a-WO3 vs. a-HfO2 substrate pair (the former modeling W native oxide with 4.1 OH/nm², the latter with 6.7 OH/nm²), initial uptake of tetrakis(dimethylamido)hafnium after the inhibitor bis(dimethylamino)dimethylsilane (100 Pa; a full layer wherever it stays), gas-phase precursor at a pressure of 10 Pa; transition-state theory on HSE06-D3(BJ)//r2SCAN+rVV10 (no better than guessing on published processes) (remark: r2SCAN+rVV10 missed its lab check on sticking probabilities; first steps on ideal surfaces, not a film's selectivity; one patch of a glass that a learned potential made; the limits are for a further step that takes 1 s or no time; this approach missed its lab check on selectivity; uptake on HfO2 is rough; uptake on oxidised W is rough); lower-bound estimate of the decadic logarithm of the uptake-rate ratio of oxidised W to HfO2 at 150 °C: -11.5; lower-bound estimate of the decadic logarithm of the uptake-rate ratio of oxidised W to HfO2 at 250 °C: -9.0; lower-bound estimate of the decadic logarithm of the uptake-rate ratio of oxidised W to HfO2 at 350 °C: -7.3; upper limit of log10 of the uptake rate on oxidized W over that on HfO2 at 150 °C: -6.5; upper limit of log10 of the uptake rate on oxidized W over that on HfO2 at 250 °C: -4.9; upper limit of log10 of the uptake rate on oxidized W over that on HfO2 at 350 °C: -3.7